Calculated properties

Compound & System & Theory & Remark & Result \\
\hline
(2×1)-reconstructed Si$_{0.5}$Ge$_{0.5}$(100) with each dimer atom capped by one Cl & reaction Cl* + PH2(tBu) → H* + PH(tBu)Cl (PH2(tBu) = (tert-butyl)phosphine), slab cell with a surface area of 1.22 nm² & rev-vdW-DF2//r2SCAN+rVV10 & not checked against measurements; one random arrangement of the alloy & energy of the adsorbed products relative to the separated reactants 0.00 eV; energy of the separated products relative to the separated reactants 0.40 eV; byproduct desorption energy, E$_{des}$ 0.40 eV \\
clean Cu(111) surface & reaction [C4H9S]* + TiI4 → I* + [C4H9S]TiI3 at a full inhibitor layer of butanethiol (bound by BuSH → C4H9S* + ½ H2; 6.1 per nm²), less one molecule per cell,, slab cell with a surface area of 1.48 nm² & rev-vdW-DF2//r2SCAN+rVV10 & not checked against measurements; the separated products may be too high & energy of the separated products relative to the separated reactants -0.15 eV \\
clean W(110) surface & reaction HfI4 → HfI3* + I* at a full inhibitor layer of aniline (bound by aniline → C6H6N* + ½ H2; 2.7 per nm²), less one molecule per cell,, slab cell with a surface area of 1.48 nm² & r2SCAN+rVV10 & not checked against measurements; other bonds change too & energy of the adsorbed products relative to the separated reactants -3.55 eV \\
α-cristobalite SiO$_2$(101) with 4.9 Q³ silanols per nm² & reaction O-H* + HfCp(NMe2)3 → O-Hf(C5H5)(NMe2)2* + HNMe2 (HfCp(NMe2)3 = (cyclopentadienyl)tris(dimethylamido)hafnium), slab cell with a surface area of 1.63 nm² & optB88-vdW//r2SCAN+rVV10 & not checked against measurements & energy of the adsorbed products relative to the separated reactants -2.34 eV; energy of the separated products relative to the separated reactants -1.61 eV; byproduct desorption energy, E$_{des}$ 0.73 eV \\